At the HSE06 level, a neutral H interstitial in PtNi3Zn4 (Pmmm) (32-atom cell, from the pure elements) (remark: doubtful: it includes the strain energy of another functional's geometry) shows a formation enthalpy of 0.41 eV.
At the N12 level, a neutral Al-on-Ga antisite in Ti2Mn2Rh2GaAl (P-4m2) (32-atom cell, from the pure elements) (remark: doubtful: it includes the strain energy of another functional's geometry) shows a formation enthalpy of -0.16 eV.